Simulation summary

r²SCAN gives Na16W5Mo3O32 (space group P222) a formation energy per atom of -2.26 eV per atom.
GGA-PBE gives the La₂Ru(100) surface (space group I4/mcm) a surface energy of 0.40 J/m2.